Computed values

Formula  Case  Method  Result
I₄MgV  neutral vacancy on the I sublattice (v(I)) (next to 2 Mg and 1 V) in a sheet, 36-atom supercell, elemental reference states  SevenNet-l3i5 (machine-learned potential)  energy of formation 2.2 eV
Ruddlesden-Popper Al₂Gd₂O₇Sr  neutral vacancy on the O sublattice (V(O)) (site 1 of 3), supercell of 48 atoms  DFT (PBEsol)  net magnetic moment of the simulation cell (spin only) 56 μ_B; largest local magnetic moment (spin contribution) 6.792 μ_B